First-principles data

Crystal & Space group & Functional & Remark & Result \\
\hline
ScY$_{2}$Ga$_{2}$N$_{5}$ & R3m, no. 160 & PBEsol & doubtful & reciprocal of the direction-averaged inverse hole effective mass 4.578 m_e \\
Ba$_{3}$Mg$_{3}$SbAs$_{2}$H$_{3}$ & R3, no. 146 & r2SCAN & - & reciprocal of the direction-averaged inverse hole effective mass 0.612 m_e; maximum phonon frequency at Γ (simulation cell) 1028 cm⁻¹; energy of mixing ΔE$_{mix}$ (reference states: BaMgAsH and BaMgSbH, both in space group P3m1) 3.251 meV atom⁻¹ \\
MgZrIrAl & F$\bar{4}$3m, no. 216 & LDA & - & reciprocal of the direction-averaged inverse hole effective mass 0.614 m_e \\
Y$_{2}$Pd$_{2}$O$_{5}$ & P4$_{2}$/m, no. 84 & SCAN+rVV10 & - & reciprocal of the direction-averaged inverse hole effective mass 2.930 m_e \\
H$_{5}$NI$_{2}$ & Imm2, no. 44 & vdW-DF3-opt1 & - & reciprocal of the direction-averaged inverse hole effective mass 1.086 m_e; arithmetic mean of the Voigt and Reuss shear moduli 4.64 GPa; Young's modulus (Voigt–Reuss–Hill average) 12.43 GPa; ν$_{VRH}$ 0.339 \\
As$_{2}$S$_{2}$Se & R$\bar{3}$m, no. 166 & SG4 & - & reciprocal of the direction-averaged inverse hole effective mass 0.566 m_e \\
Li2Ta2SeS3 & P3m1 & r2SCAN & - & reciprocal of the direction-averaged inverse hole effective mass 0.577 m_e \\
Cs2GeCl2I2 & I4/mmm & PBEsol & - & reciprocal of the direction-averaged inverse hole effective mass 0.311 m_e; arithmetic mean of the Voigt and Reuss shear moduli 6.56 GPa; Young's modulus (Voigt–Reuss–Hill average) 17.43 GPa; C11 39.25 GPa; C12 14.35 GPa \\
MgSc$_{2}$GeO$_{6}$ & R3, no. 146 & MGGAC & doubtful & reciprocal of the direction-averaged inverse hole effective mass 2.398 m_e \\
SnSi2Ge3 & Cm & r2SCAN & - & reciprocal of the direction-averaged inverse hole effective mass 0.113 m_e \\
SnPt$_{3}$O$_{8}$ & C2/m, no. 12 & MVS & - & reciprocal of the direction-averaged inverse hole effective mass 2.270 m_e \\
AgAuBi$_{2}$O$_{4}$ & C2/m, no. 12 & PBEsol & - & reciprocal of the direction-averaged inverse hole effective mass 1.487 m_e; arithmetic mean of the Voigt and Reuss shear moduli 19.21 GPa; Young's modulus (Voigt–Reuss–Hill average) 52.47 GPa; maximum phonon frequency at Γ (simulation cell) 640.6 cm⁻¹; energy of mixing ΔE$_{mix}$ (reference states: AuBiO$_{2}$ and AgBiO$_{2}$, both in space group C2/m) -5.771 meV atom⁻¹; ν$_{VRH}$ 0.365 \\
Ga4AlAs4N & P1 & r2SCAN & - & reciprocal of the direction-averaged inverse hole effective mass 0.188 m_e; maximum phonon frequency at Γ (simulation cell) 615.5 cm⁻¹; energy of mixing ΔE$_{mix}$ (reference states: Ga$_{4}$AlN$_{5}$ and Ga$_{4}$AlAs$_{5}$, both in space group I$\bar{4}$) 95.08 meV atom⁻¹ \\
ScRhZn3Cd & R3m & HSE06 & - & reciprocal of the direction-averaged inverse hole effective mass 0.137 m_e \\
magnesium boron nitride & P4/mmm, no. 123 & rMGGAC & doubtful & reciprocal of the direction-averaged inverse hole effective mass 0.840 m_e \\
Sr$_{2}$Hf$_{2}$ZrO$_{8}$ & C2/m, no. 12 & rVV10 & - & reciprocal of the direction-averaged inverse hole effective mass 2.403 m_e \\
PtSiS & Pca2$_{1}$, no. 29 & GLLB-SC & - & reciprocal of the direction-averaged inverse hole effective mass 0.409 m_e \\
CdZn$_{2}$SSe$_{2}$ & I$\bar{4}$m2, no. 119 & PBEsol & - & reciprocal of the direction-averaged inverse hole effective mass 0.230 m_e; arithmetic mean of the Voigt and Reuss shear moduli 23.69 GPa; Young's modulus (Voigt–Reuss–Hill average) 63.33 GPa; C11 103.0 GPa; C12 34.18 GPa \\
In$_{2}$Ga$_{5}$N$_{7}$ & R3m, no. 160 & r2SCAN & - & reciprocal of the direction-averaged inverse hole effective mass 0.431 m_e \\
Mg$_{2}$Cd$_{4}$S$_{5}$Se & Pmm2, no. 25 & PBEsol & - & reciprocal of the direction-averaged inverse hole effective mass 0.455 m_e \\
Tl$_{2}$SnPbBr$_{6}$ & R3, no. 146 & PBEsol & - & reciprocal of the direction-averaged inverse hole effective mass 0.312 m_e; arithmetic mean of the Voigt and Reuss shear moduli 4.26 GPa; Young's modulus (Voigt–Reuss–Hill average) 11.96 GPa; C11 28.27 GPa; C12 20.97 GPa \\
Zn$_{5}$S$_{2}$Se$_{2}$Te & Imm2, no. 44 & r2SCAN & doubtful & reciprocal of the direction-averaged inverse hole effective mass 0.352 m_e \\
MgZn$_{2}$S$_{2}$Se & I$\bar{4}$m2, no. 119 & r2SCAN & - & reciprocal of the direction-averaged inverse hole effective mass 0.477 m_e \\
KCP & Cc, no. 9 & TM & doubtful & reciprocal of the direction-averaged inverse hole effective mass 5.156 m_e \\
SnZnSe$_{2}$ & Cm, no. 8 & PBEsol & - & reciprocal of the direction-averaged inverse hole effective mass 0.513 m_e \\
K$_{2}$PBr$_{5}$ & I4mm, no. 107 & LDA & doubtful & reciprocal of the direction-averaged inverse hole effective mass 1.450 m_e \\
Li$_{2}$Ga$_{2}$SSe$_{3}$ & C2, no. 5 & PBEsol & - & reciprocal of the direction-averaged inverse hole effective mass 0.466 m_e; arithmetic mean of the Voigt and Reuss shear moduli 18.20 GPa; Young's modulus (Voigt–Reuss–Hill average) 47.50 GPa; ν$_{VRH}$ 0.304; v$_{L}$ (polycrystal) 4.043 km/s \\
K$_{2}$TlCl$_{3}$ & Immm, no. 71 & r2SCAN & doubtful & reciprocal of the direction-averaged inverse hole effective mass 1.011 m_e \\
KLiZnO$_{2}$ & P3m1, no. 156 & PBEsol+D3 & - & reciprocal of the direction-averaged inverse hole effective mass 1.161 m_e \\
SrHfNbVO$_{8}$ & Cm, no. 8 & HLE17 & - & reciprocal of the direction-averaged inverse hole effective mass 2.918 m_e \\
Cd$_{2}$AsI & I$\bar{4}$2d, no. 122 & PBEsol & doubtful & reciprocal of the direction-averaged inverse hole effective mass 0.172 m_e \\
NaTaN$_{2}$ & R$\bar{3}$m, no. 166 & PBEsol & doubtful & reciprocal of the direction-averaged inverse hole effective mass 0.343 m_e \\